DFT (r2SCAN) gives CCTO (Im-3, no. 204) a magnetic moment of 0.00 μ_B/atom.
rev-vdW-DF2 gives Sb4O5Br2 (P21/c, no. 14) a magnetic moment of 0.00 μ_B/atom.
r²SCAN+rVV10 predicts that BaZr(BO3)2 (R-3c) has a magnetic moment of 0.00 μ_B/atom.
DFT (r2SCAN) gives BaPd3As (Imma) a magnetic moment of 0.00 μ_B/atom.